1. tetragonal LuNb$_{2}$Al$_{4}$ (I4/mmm, No. 139), +3% biaxial strain in (001), no Poisson relaxation: r2SCAN meta-GGA DOS within ~0.2 eV of E$_{F}$ 0.467 states/eV per atom, elastic strain energy 29.37 meV/atom, avg. in-plane stress (+ = tension) 7.998 GPa
2. monoclinic ordered In$_{0.5}$Al$_{1.5}$O$_{3}$ (C2/m, No. 12): HSE06 hybrid DFT calculated direct band gap 5.119 eV
3. B2 CoAl (Pm$\bar{3}$m, No. 221): SevenNet-0 (machine-learned potential) volume 11.6 Å3/atom
4. trigonal Y$_{3}$PtCd$_{2}$ (P$\bar{3}$m1, No. 164): SevenNet-0 (machine-learned potential) elastic constant C$_{44}$ 13.41 GPa, isotropic Poisson ratio (VRH) 0.426, polycrystalline longitudinal sound velocity 3.423 km s⁻¹, transverse wave speed c$_{T}$ in a polycrystalline solid 1.226 km s⁻¹, θ$_{D}$^el 142.8 K